Calculated properties

formula  space group  functional  G_VRH [GPa]  polycrystalline Young's modulus (Hill) [GPa]  elastic modulus C11 [GPa]  elastic modulus C12 [GPa]  elastic modulus C13 [GPa]  elastic modulus C33 [GPa]
Ag2CdGeSe4  No. 82  PBEsol  14.69  40.52  68.88  50.04  50.10  66.05